crystal  space group  theory  mixing enthalpy with respect to Cmcm CsAlH2 and Cmcm CsGaH2 [meV per atom]
Cs2AlGaH4  Pm  DFT (PBEsol)  -5.982